Simulation summary

With vdW-DF-C09, we obtain for a neutral niobium-on-tellurium antisite defect (site 2 of 3) in HfNbSeTe3 (space group Pm, no. 6) (24-atom host supercell, chemical potentials taken from the elemental phases) (remark: doubtful: it includes the strain energy of another functional's geometry) a formation enthalpy of 3.49 eV.
With r²SCAN, we obtain for a substitutional niobium impurity at the tungsten site (site 1 of 3) in Ta3W3Mo (space group Cm, no. 8) (1-in-12 replacement) a lattice parameter along the a axis of 4.604 Å, a b lattice parameter of 3.215 Å, a cell length c of 15.97 Å, a mean dopant–neighbour distance over the 14 closest atoms of 2.966 Å and a volumetric strain based on volume per atom of 0.425 %.
Calculations on a substitutional bismuth impurity at the copper site in Ba2CuO3 (space group Immm, no. 71) (11.1% Bi substitution) with r²SCAN yield a lattice parameter along the a axis of 3.797 Å, a b lattice parameter of 4.182 Å and a cell length c of 13.13 Å.
Calculations on V substituting for Ti (site 1 of 3) in Ti5Pt5Ge2Si3 (space group Imm2) (1 in 10) with r²SCAN+D3(BJ)-ATM yield a net spin magnetic moment per cell of 1 Bohr magnetons and a max. atomic spin moment ms of 1.216 Bohr magnetons.
Calculations on a substitutional selenium impurity at the sulfur site (site 2 of 8) in TiMo2VS8 (space group P3m1, no. 156) (1-in-24 replacement) with r²SCAN+D3(BJ) yield a lattice parameter along the a axis of 3.211 Å, a cell length c of 24.46 Å, a mean dopant–neighbour distance over the 3 closest atoms of 2.528 Å and a volumetric strain based on volume per atom of 0.691 %.
Calculations on Rh3NiPt3 (space group Cmcm) with r²SCAN yield a net spin moment of 0.40 Bohr magnetons per atom.
Calculations on the (001) surface of EuNiSi2 (space group Cmcm, no. 63) (4.0 Å thick) with GGA-PBEsol (remark: not the ground state) yield a net spin moment of 1.79 Bohr magnetons per atom.
With PET-OMAD-S (machine-learned potential), we obtain for In5AsSb4 (space group R-3m, no. 166) a K0 of 54 GPa.
With HSE06, we obtain for the (11-20) surface of ScAu2Zn2Ga (space group P-3m1, no. 164) (6.7 Å thick) a calculated Eg of 0.00 eV.
Calculations on a substitutional silver impurity at the niobium site in Heusler NbRu2Al (1-in-8 replacement) with HISS yield a DOS within ~0.4 eV of EF of 0.216 states/eV per atom.
With r²SCAN, we obtain for a substitutional palladium impurity at the nickel site in LaIr3Ni2 (space group P6/mmm, no. 191) (1-in-12 replacement) a DOS within ~0.4 eV of EF of 0.858 states/eV per atom.
With HSE06, we obtain for the (11-20) surface of MgSc2Se (space group R-3m, no. 166) (9.0 Å thick) (remark: doubtful: it includes the strain energy of another functional's geometry) a surface energy σ of 0.99 J/m2.